DFT results

Calculations on Ga$_{35}$ScSe$_{36}$ (P3m1, No. 156) with HSE06+D3 yield a magnetization M of 0.00 μB per atom.
With r²SCAN, we obtain for Zn$_2$PdMg (Fm$\bar{3}$m, No. 225) a magnetization M of 0.00 μB per atom.
Calculations on LaRb$_2$IO$_6$ (R$\bar{3}$m, No. 166) with r²SCAN yield a magnetization M of 0.00 μB per atom.
Calculations on Ti$_3$FeRbO$_8$ (Cm, No. 8) with r2SCAN+U yield a magnetization M of 0.00 μB per atom.
Calculations on NbNiLiO$_4$ (P4$_1$22, No. 91) with HSE06 yield a magnetization M of 0.00 μB per atom.
With r2SCAN+U, we obtain for olivine-type lithium cobalt arsenate a magnetization M of 0.00 μB per atom.
Calculations on InCuPd$_4$ (C2/m, No. 12) with r²SCAN yield a magnetization M of 0.00 μB per atom.
Calculations on Li2SrSiO4 (P3121) with r²SCAN yield a magnetization M of 0.00 μB per atom.
Calculations on SrCaLaSbO6 (P-1) with r²SCAN yield a magnetization M of 0.00 μB per atom.
With r²SCAN, we obtain for Al$_7$YN$_8$ (Cm, No. 8) a magnetization M of 0.00 μB per atom.
Calculations on CdAg$_2$SiTe$_2$Se$_2$ (C2, No. 5) with r²SCAN yield a magnetization M of 0.00 μB per atom.
Calculations on Pd4Te3I4 (P-1) with HSE06+D3 yield a magnetization M of 0.00 μB per atom.
Calculations on 4H-Ag (P63/mmc) with r²SCAN yield a magnetization M of 0.00 μB per atom.
With r²SCAN, we obtain for PuAl2Ge (P4/mmm) a magnetization M of 0.00 μB per atom.
With r2SCAN+rVV10, we obtain for Ga$_2$Fe$_2$S$_5$ (P$\bar{3}$m1, No. 164) a magnetization M of 0.00 μB per atom.
With r²SCAN, we obtain for AuPd$_2$Th$_2$ (P4/mbm, No. 127) a magnetization M of 0.00 μB per atom.
Calculations on PdSbSe (P2$_1$3, No. 198) with r2SCAN+rVV10 yield a magnetization M of 0.00 μB per atom.
Calculations on Ba4InI3 (Pm-3m) with r2SCAN+rVV10 yield a magnetization M of 0.00 μB per atom.
With r²SCAN, we obtain for IrIn$_6$O$_{12}$ (R$\bar{3}$, No. 148) a magnetization M of 0.00 μB per atom.
With r2SCAN+rVV10, we obtain for SnSbTe$_3$ (R3m, No. 160) a magnetization M of 0.00 μB per atom.
Experimentally, NiCoFeMn (fcc, Fm-3m) has a saturation moment per atom of 0.19 μB (as-cast, not at 0 K). Calculations on NiCoFeMn (F$\bar{4}$3m, No. 216) with r²SCAN yield a magnetization M of 2.40 μB per atom.
Calculations on Mn$_3$Ni$_{34}$O$_{40}$ (I4/mmm, No. 139) with r2SCAN+U yield a magnetization M of 0.04 μB per atom.
With r2SCAN+D4, we obtain for AsS (Pbcn) a magnetization M of 0.00 μB per atom.
With r2SCAN+rVV10, we obtain for InY$_3$S$_6$ (Cmc2$_1$, No. 36) a magnetization M of 0.00 μB per atom.